DFT results

crystal & symmetry & system & functional & remark & result \\
\hline
Cs2ClBr & P4/mmm & neutral Br-site vacancy, under +1.2% of biaxial strain in the (001) plane, 32-atom cell & DFT (PBEsol) & - & net spin moment of the cell 1 μB; largest spin moment on one atom 0.016 μB \\
potassium magnesium trifluoride fluoroperovskite & - & Bi substituting for Mg, 1 in 7 & DFT (PBE) & - & net spin moment of the cell 1 μB \\
tetragonal barium titanium oxide & - & neutral Ti antisite on the Ba site, 40-atom cell & DFT (PBE) & doubtful: the moment doesn't fit the electron count, so bands are partly filled on this k-mesh & net spin moment of the cell 0.919 μB; largest spin moment on one atom 0.690 μB \\
CdBe3S2Te2 & R3m & neutral Cd-site vacancy, 32-atom cell & DFT (PBE) & doubtful & net spin moment of the cell 0.193 μB; largest spin moment on one atom 0.029 μB \\
Ga2PAs & R3m & Sn substituting for As (site 2 of 2), 1 in 8 & BLYP+D3 & doubtful: the moment doesn't fit the electron count, so bands are partly filled on this k-mesh & net spin moment of the cell 0.554 μB; largest spin moment on one atom 0.157 μB \\
CuSe2O5 (copper diselenite) & P-1 & Bi substituting for Cu, 1 in 4 & rev-vdW-DF2 & doubtful: the moment doesn't fit the electron count, so bands are partly filled on this k-mesh & net spin moment of the cell 1.18 μB; largest spin moment on one atom 0.407 μB \\
AlSb (aluminum antimonide) & I-4m2 & neutral Al-site vacancy, under +1.6% of biaxial strain in the (001) plane, 54-atom cell & WC & doubtful: the moment doesn't fit the electron count, so bands are partly filled on this k-mesh & net spin moment of the cell 0.739 μB; largest spin moment on one atom 0.102 μB \\
HfSSe & - & neutral Se vacancy in a sheet, 36-atom cell & HSE06 hybrid DFT & doubtful & net spin moment of the cell 0.000 μB \\
Ni12Fe3Mn & P4/mmm & - & r2SCAN meta-GGA & - & net spin moment of the cell 21.37 μB; largest spin moment on one atom 3.519 μB \\
FePCl & Pmn21 & S substituting for Cl, 25% S & RPBE & - & net spin moment of the cell 1 μB; largest spin moment on one atom 0.587 μB \\
SnTiSr2O6 & I4/m & neutral Sr-site vacancy, 30-atom cell & DFT (PBE) & doubtful: the moment doesn't fit the electron count, so bands are partly filled on this k-mesh & net spin moment of the cell 0.801 μB; largest spin moment on one atom 0.063 μB \\
AlGa3InAs5 & Cm & neutral Ga interstitial, 30-atom cell & PBEsol+D3(BJ) & doubtful & net spin moment of the cell 0.000 μB; largest spin moment on one atom 0.000 μB \\